Computed values

Compound  System  Functional  Remark  Result
free-standing (111) slab of monoclinic (P21/c) ZrO2 with 5 cation layers  adsorbate density 2 H2O/49 Å² on each face  r²SCAN on r²SCAN+rVV10 geometries  not checked against measurements  energy measured from the monoclinic (P21/c) bulk and a reservoir of free H2O at 0 K 105.9 meV per cation
Pca2_1 Hf0.5Zr0.5O2 (010) slab in vacuum (6 cation layers)  c as the polar axis, Hf layers alternating with Zr layers, each surface carrying 1 adsorbed H2O per 27 Å²  HSE06 on r²SCAN+rVV10 geometries  not checked against measurements  energy measured from the monoclinic (P21/c) bulk and a reservoir of free H2O at 0 K 281.8 meV per cation; relative energy of the parent bulk polymorph, referenced to bulk monoclinic P21/c 66.5 meV per cation